DFT results

crystal, symmetry, functional, result
Zr4Cu2S, C2/m, r2SCAN, "CIELAB lightness L* 76; a* (CIELAB colour) 1; CIELAB b* (+ yellow, − blue) 7; metric chroma C*ab 7"
AuCrGeSe3, No. 63, r2SCAN, Vzz(Cr) 4.75 ×10²¹ V/m²; chromium electric field gradient (EFG) asymmetry parameter 0.23; unsigned quadrupole coupling constant (QCC) of Cr 17.2 MHz; highest ν_NQR(Cr) 8.68 MHz; Vzz(Ge) 7.72 ×10²¹ V/m²; germanium electric field gradient (EFG) asymmetry parameter 0.64
intermetallic LaAgZn, No. 44, r2SCAN, La 5d partial density of states at the Fermi level per eV per La atom 1.03; La 4f partial density of states at the Fermi level per eV per La atom 0.13; Ag 4d partial density of states at the Fermi level per eV per Ag atom 0.041; Zn 3d partial density of states at the Fermi level per eV per Zn atom 0.007
BiCu3S3, P212121, r2SCAN, bulk modulus K 43 GPa